First-principles data

wurtzite AlN with Mg on 25% of the cation sites and Zr on 25% of the cation sites, with the dopants filling whole columns along c, stress-free, Al24Mg12Zr12N48 cell; r²SCAN; v_L along c at constant D 8.14 km s⁻¹
vapor-phase conversion of TiI4 to Ti(N(CH3)2)I3 by protonolysis with HN(CH3)2 (byproduct HI); PBE0-D3(BJ)//ωB97X-D3(BJ) (remark: the same calculation in ωB97M-V missed its lab check on transition metals' reaction enthalpies); enthalpy of reaction at 298 K 23.4 kJ mol⁻¹
aqueous conversion of [Ce(C10H12N2O8)(H2O)2]⁻ (distorted dodecahedral, doublet, ligand bound by 2 amine N and 4 carboxyl O) to [Ce(C10H12N2O8)(H2O)]⁻ (pentagonal bipyramidal, doublet, ligand bound by 2 amine N and 4 carboxyl O), balanced by liquid water; ligand, in any protonation state: ethylenediaminetetraacetate; r2SCAN-D4/SMD//B3LYP-D4 with no outer waters (remark: not checked against measurements; Ce's f orbital was held fixed, which can move it by several kJ/mol); standard-state Gibbs free energy change (25 °C) 2.1 kJ mol⁻¹
amorphous Ga-Zn oxide (Ga:Zn = 2:1), O atom (bonded to 2 Ga and 1 Zn at 1.84 to 1.96 Å), defect-free, quenched sample 1; LAK on r2SCAN geometries (remark: such values missed their lab check; a learned potential made the glass); C_Q(¹⁷O) 5.59 MHz
clean (0001) surface of ruthenium, (1-ethyl-1,4-cyclohexadiene)(ethylbenzene)ruthenium adsorbed on a full inhibitor layer of trimethoxy(propyl)silane (bound by Si(nPr)(OMe)3 → SiC6H15O3* + ½ H2; 1.9 per nm²), simulation cell cross-section 1.57 nm²; optB88-vdW//r2SCAN+rVV10 (remark: not checked against measurements); E_ads of the molecule (negative = bound) -1.06 eV
gaseous WO2I2; PBE0-D3(BJ); W-O bond length (central atom to ligand) 1.687 Å; W-I bond length (central atom to ligand) 2.601 Å; IAO net atomic charge on the central tungsten atom 1.46 e; QTAIM atomic charge q(W) at the central atom 2.39 e
W(110)/a-Al2O3/W(110) (+6.2 O/nm²), mean line of the regular W atoms inside the electrode in a stack; PBEsol ΔSCF on r2SCAN geometries (remark: one small model of the interface; the stack has a lower, rebuilt form); BE(W 4f7/2) from the Fermi level after calibration against a single measured line 31.16 eV
Ti(OMe)4 adsorbed on Si0.5Ge0.5(100)-(2×1), with one H on each dimer atom, undissociated, 0.82 molecules/nm²; r2SCAN+rVV10 (remark: one random arrangement of the alloy); energy cost of deforming the surface to its adsorbed geometry 0.02 eV; adsorbate distortion energy 0.08 eV; adsorbate-slab interaction energy, excluding deformation energies -0.67 eV; E_ads,nl (nonlocal dispersion part of the adsorption energy) -0.44 eV
Si-N hydrolysis reaction, assisted by H2PO4⁻, in aqueous etching of silicon nitride (modeled as a Si(NHSiH3)3-NH2 cluster), associative pathway, 3 additional explicit waters, etchant concentration 1 mol/L; ωB97M-V/SMD//B3LYP-D4 (remark: this method missed its lab check); ΔE_elec of the reactant complex vs. separated reactants -44.8 kJ mol⁻¹; electronic energy ΔE of transition state 1 (hydrogen transfer and Si–O bond formation) referenced to the free reactants -20.6 kJ mol⁻¹; ΔE_elec of the intermediate (adduct) vs. separated reactants -68.2 kJ mol⁻¹; electronic energy of the silicon–nitrogen bond cleavage transition state (TS2) referenced to the infinitely separated reactants -60.1 kJ mol⁻¹; electronic energy of the post-reaction complex with respect to the separated reactants -110.0 kJ mol⁻¹
nickel monosilicide (NiSi) in Pnma, helium interstitial migration, on the way He takes a site of Si and pushes that atom out, in the fastest direction, along [010], under 1 bar of He, as if the solution stayed dilute and no compound formed; r2SCAN + harmonic transition-state theory (remark: not checked against measurements); common logarithm of the permeability coefficient in atoms per metre per second at 100 °C -49.6; common logarithm of the permeability coefficient in atoms per metre per second at 400 °C -20.2; common logarithm of the permeability coefficient in atoms per metre per second at 800 °C -6.6
amorphous SiO2 with 4.1 OH per nm², reaction C2F3O2* + H* → CF3COOH at a full inhibitor layer of CF3COOH (bound by CF3COOH + OH* → C2O2F3* + H2O; 3.4 per nm²), 1.45 nm² cell; transition-state theory on r2SCAN+rVV10 (remark: this method missed its lab check on layers' densities and losses; a lower path may exist; one patch of a glass that a learned potential made; the adsorbed product is no minimum; the loss may only thin the layer; the products lie above the transition state; the slab has a lower form); base-10 logarithm of the per-site net rate in s⁻¹ at 150 °C, assuming no competing reactions 1.6; base-10 logarithm of the per-site net rate in s⁻¹ at 250 °C, assuming no competing reactions 4.8; base-10 logarithm of the per-site net rate in s⁻¹ at 350 °C, assuming no competing reactions 6.8; base-10 logarithm of the per-site net rate in s⁻¹ at 450 °C, assuming no competing reactions 8.1
gas-phase dissociative ionization e⁻ + In(hfac) → In⁺ + hfac + 2 e⁻, hfac: hexafluoroacetylacetonato; r2SCAN-D4//ωB97X-D3(BJ) (remark: not checked against measurements); thermodynamic threshold (T = 0 K) 10.18 eV
wolfram (W) in Im-3m, freestanding 0.67-nm-thick (110)-oriented thin film, 3 layers of atoms, upper face decorated with ordered chlorine adatoms at an areal density of 7 nm⁻²; r²SCAN (remark: not checked against measurements; the adsorbed atoms are so close that they probably repel and overlap); chlorine adsorption energy ΔE_ads per adatom (referenced to ½ Cl2, negative if favorable, without zero-point correction) -2.66 eV
CH2CCH2 adsorbed on the N-terminated (10-11) surface of ε-TaN; r2SCAN+rVV10//rev-vdW-DF2 (remark: the same calculation in rev-vdW-DF2 missed its lab check); surface binding energy of the adsorbate, E_b (negative if bound) -3.84 eV; formation energy w.r.t. CH4(g) + H2(g) 1.36 eV
amorphous indium zinc oxide with an atomic In:Zn ratio of 1:3, O atom (neighbours Zn at 1.95 Å (which has 4 O), Zn at 2.12 Å (4 O), In at 2.13 Å (5 O), In at 2.15 Å (5 O)), no defects, quench #3; LAK ΔSCF on r2SCAN geometries (remark: not checked against measurements; a learned potential made the glass); O 1s binding energy relative to the average for oxygen in the defect-free film -0.03 eV
zinc-blende GaAs in F-43m, B on As's site, in its lowest form at each charge; HSE; Fermi level above E_V at which the stable charge state changes between 0 and -2, for a hydrostatic volume change of -1.5% 0.104 eV; Fermi level above E_V at which the stable charge state changes between 0 and -2, for a hydrostatic volume change of +1.5% 0.098 eV; defect level (0/-2) above E_v with -2% biaxial strain in the (001) plane, in the energetically preferred orientation 0.094 eV; defect level (0/-2) above E_v with +2% biaxial strain in the (001) plane, in the energetically preferred orientation 0.035 eV; ε(0/-2) − E_VBM for the lowest-energy orientation under [110] uniaxial stress at +1% strain 0.085 eV
GeSi3 in P-4m2, Au on Si's site, an ordered alloy, on the 2g site with 2 Si + 2 Ge neighbours at a mean 2.38 Å; DD-RSH-CAM; nearest-neighbour Au–Si distance, charge state +1 2.43 Å; off-centre displacement of the Au atom at charge +1 0.07 Å; nearest-neighbour Au–Si distance, charge state 0 2.38 Å; off-centre displacement of the Au atom at charge 0 0.19 Å; nearest-neighbour Au–Si distance, charge state -1 2.37 Å; off-centre displacement of the Au atom at charge -1 0.15 Å
amorphous In-Ga-Zn-O (In:Ga:Zn = 2:2:1), In atom (bonded to 5 O at 2.04 to 2.32 Å), no defects, quench #6; r²SCAN (remark: such values missed their lab check, which had only other elements; a learned potential made the glass); nuclear quadrupole interaction constant C_Q(¹¹⁵In) -148 MHz; asymmetry parameter η of the electric field gradient tensor 0.22
Nb–Te pair (neutral atoms, isolated), lowest electronic state found, head-on collision, vs. center-of-mass energy; scalar-relativistic LDA (remark: not checked against measurements); r_min(E = 1 eV) 1.902 Å; r_min(E = 3 eV) 1.848 Å; r_min(E = 10 eV) 1.714 Å; r_min(E = 30 eV) 1.514 Å; r_min(E = 100 eV) 1.225 Å; r_min(E = 300 eV) 0.955 Å
monolayer CuInP2S6 in the CuInP2S6-type structure, initially polar structure relaxed under -4% biaxial strain, P pointing up; r²SCAN (remark: not checked against measurements); lattice constant a 5.870 Å; thickness d (outermost atomic plane to outermost atomic plane) 3.43 Å; out-of-plane dipole moment per unit area P_2D (positive upward) 4.360 pC/m; electrostatic potential step ΔV (upper minus lower vacuum) 0.493 V; mean in-plane 2D stress (positive if tensile) -4.92 N/m
gaseous SiCl3Br, name: bromotrichlorosilane; ωB97M-V//ωB97X-D3(BJ); Br 4p character of the orbital vacated on vertical ionization 77 %; Cl 3p character of the orbital vacated on vertical ionization 22 %; root-mean-square (RMS) radius of the orbital from which the electron is removed in vertical ionization 1.9 Å
a-Al2O3 with an OH site density of 7.2 sites/nm², reaction [C8H17S]* + Mo(CO)6 → [C8H17S]Mo(CO)5* + CO at a full inhibitor layer of 1-octanethiol (bound by OctSH + OH* → C8H17S* + H2O; 4.5 per nm²), 1.11 nm² supercell, gas pressure 10 Pa; transition-state theory on r2SCAN+rVV10 (remark: not checked against measurements; a higher saddle may lie on the way; an unconfirmed saddle; one patch of a glass that a learned potential made; the slab has a lower form; with estimated vibrations); E_a(from adsorbed state, 250 °C) in the Arrhenius rate law 2.48 eV; lg(A/s⁻¹) for the forward reaction of the adsorbed reactant, T = 250 °C 12.3; log10 of the forward rate constant from the adsorbed state (s⁻¹) at 250 °C -11.7; log10(k_rev/s⁻¹) at 250 °C 12.6; log10 of the reaction probability per impingement at T = 250 °C -24.9
Cu in Fm-3m, S on Cu's site; r2SCAN + defect scattering theory; residual resistivity per atomic percent in the dilute limit 9.14 μΩ cm per at.%
Cl-terminated Ge(111) (one Cl per surface Ge atom), etch step (*Ge)3GeCl + H2O(g) → (*Ge)3Ge(OH) + HCl(g) (H2O replacing Cl), supercell cross-section 1.25 nm²; rev-vdW-DF2//r2SCAN+rVV10 (remark: r2SCAN+rVV10 missed its lab check on barriers); intrinsic activation barrier (referenced to the adsorbed reactants) 0.78 eV; transition-state energy relative to the separated reactants 0.67 eV; reverse activation energy relative to the adsorbed products 0.40 eV; effective activation energy E_a,eff (largest rise from any state to any subsequent state, desorption included) 0.78 eV
gas-phase Cl-loss channel [MoCl3Br]⁺ → [MoCl2Br]⁺ + Cl; ωB97M-V//ωB97X-D3(BJ) (remark: not checked against measurements); fragmentation energy at 0 K 3.45 eV
(0001) surface of β-Si3N4 with NH2 and NH coverages of 6.0 and 6.0 nm⁻², adsorbed product of the step N-H* + SiMe3Cl → N-SiMe3* + HCl, surface coverage 0.67 nm⁻²; r2SCAN on r2SCAN+rVV10 geometries (remark: the product may have lower forms); adsorbate-induced VL shift vs. the surface before adsorption 0.18 eV
bare TiN(100) versus amorphous Al2O3 with 7.2 OH per nm², initial uptake of bis(tert-butylimido)bis(dimethylamido)molybdenum after the inhibitor pyridine (100 Pa; a full layer wherever it stays), precursor at 10 Pa; transition-state theory on r2SCAN+rVV10 (no better than guessing on published processes) (remark: this method missed its lab check on sticking probabilities; first steps on ideal surfaces, not a film's selectivity; one patch of a glass that a learned potential made; the slab has a lower form; this approach missed its lab check on selectivity; uptake on TiN(100) may be too low); log10(rate on TiN(100) / rate on Al2O3) at 150 °C -51.0; log10(rate on TiN(100) / rate on Al2O3) at 250 °C -43.4; log10(rate on TiN(100) / rate on Al2O3) at 350 °C -37.6
the aqueous reaction HF + SiH(GeH3)3 → SiHF(GeH3)2 + GeH4, undissociated molecules at 1 mol/L in pure water, no explicit solvent; LC-ωPBE-D3(BJ)/SMD//B3LYP-D4 (remark: checked against only a few measurements; the continuum hydrates HF too weakly); Δ_rG(25 °C) -71.2 kJ mol⁻¹
amorphous In-Ga-Zn-O (In:Ga:Zn = 1:1:2), O atom (bonded to 1 Ga and 2 Zn; 3.91 Å from the defect) at an O vacancy (charge 0; the missing O was bonded to 1 In, 1 Ga and 2 Zn; nearest metals In at 1.5 Å, Zn at 2.2 Å, Zn at 2.3 Å, Ga at 2.7 Å and Zn at 3.5 Å); HSE06 on r2SCAN geometries (remark: such values missed their lab check; a learned potential made the glass); C_Q(¹⁷O) 5.05 MHz
zinc-blende InP in F-43m, vacancy of In, charge -1, spin 1, about C2v symmetry, nucleus: P with 4 In at 2.56 to 2.57 Å, 4.08 Å from the atom with the most spin, mean of 2 alike; HSE (remark: a lower, rearranged state exists; the ground state is unsure); atomic spin population (Voronoi partitioning) 0.039 electrons; N_s↑ − N_s↓ in the atom's PAW sphere 0.002 electrons; N_p↑ − N_p↓ in the atom's PAW sphere 0.023 electrons
titanium trialuminide (TiAl3) in I4/mmm, boron interstitial migration, fastest diffusion direction, in the (001) plane, p(B2H6) = p(H2) = 1 bar, assuming a dilute solution and no compound formation; PBEsol + harmonic transition-state theory on rescaled r2SCAN geometries and vibrations (remark: not checked against measurements; beyond the dilute limit, so only a formal value); common logarithm of the permeability coefficient in atoms per metre per second at 400 °C 11.7; common logarithm of the permeability coefficient in atoms per metre per second at 800 °C 17.7
Sc2O3 glass, reaction Sc-O + H2O → Sc-OH + H-O of one molecule with one Sc-O bond, for one 2.31 Å bond chosen as representative, with 7 O around the Sc under attack and 4 Sc around the leaving O, at 90°, 100° and 132° to the bond; rev-vdW-DF2 on r2SCAN+rVV10 geometries (remark: barely checked against measurements; a learned potential made the glass; other bonds change too; probably about 0.2 eV too low, to judge by coupled cluster on molecules; the search is unsure in glasses with a metal; includes the molecule's move from another atom, where it may react more easily; a higher saddle may lie on the way); E_a (from the molecule's lowest state next to the bond) 0.81 eV